Simulation summary

formula	space group	system	theory	result
WRu2	I41/amd	-	rev-vdW-DF2	electronic DOS in a window of about ±0.4 eV centered on the Fermi energy 0.818 states/eV per atom
Pt4SSe7	P3m1	-	r2SCAN+D3(BJ)	electronic DOS in a window of about ±0.4 eV centered on the Fermi energy 0.181 states/eV per atom
Co3Ag2Cu3	Cm, no. 8	V(Cu)^× center (next to 2 Ag, 6 Co and 4 Cu), 24-atom supercell	HSE12	electronic DOS in a window of about ±0.4 eV centered on the Fermi energy 0.240 states/eV per atom
Zr2RuPd	P4/mmm, no. 123	Zr(Pd)^× center, 32-atom supercell	HSE06 hybrid DFT	electronic DOS in a window of about ±0.4 eV centered on the Fermi energy 0.680 states/eV per atom
Ti2Co4Al3	P-3m1	neutral Co vacancy (14-fold site), 36-atom cell	r2SCAN meta-GGA	electronic DOS in a window of about ±0.4 eV centered on the Fermi energy 0.444 states/eV per atom; spin polarization near the Fermi level 25.84 %; total spin moment m_s of the cell 14.2 Bohr magnetons; maximum local spin moment 1.357 Bohr magnetons
Y2PtPd3In2	P3m1	Pb substituting for In (next to 6 Pd), 1 in 8	DFT (PBEsol)	electronic DOS in a window of about ±0.4 eV centered on the Fermi energy 0.545 states/eV per atom
TaNbAgS4	-	V(Ta)^× center in a sheet, 28-atom supercell	DFT (PBEsol)	electronic DOS in a window of about ±0.4 eV centered on the Fermi energy 0.416 states/eV per atom
Sc4SbTe3	Cmmm, no. 65	Sc(i)^× center, 32-atom supercell	DFT-LDA	electronic DOS in a window of about ±0.4 eV centered on the Fermi energy 0.738 states/eV per atom